First-principles data

compound  space group  theory  remark  magnetic moment [μ_B/atom]
Zr$_{2}$ZnN  Cmcm  r2SCAN  -  0.0
Mg$_{2}$CrBi  Cmcm  r2SCAN+rVV10  -  0.0
Ga$_{2}$SnO$_{3}$  P2$_{1}$/m  r2SCAN+rVV10  -  0.0
Bi$_{2}$Fe$_{2}$O$_{5}$  P$\bar{1}$  r2SCAN+U+rVV10  -  0.0
ZrNbMoS$_{5}$  P$\bar{1}$  r2SCAN+rVV10  -  0.0
NaAuF$_{2}$  R$\bar{3}$m  r2SCAN  -  0.0
MnFeSe$_{2}$I  P$\bar{1}$  r2SCAN+rVV10  the magnetic order is undecided  0.1
Fe$_{5}$Co$_{2}$  R$\bar{3}$m  r2SCAN  -  2.5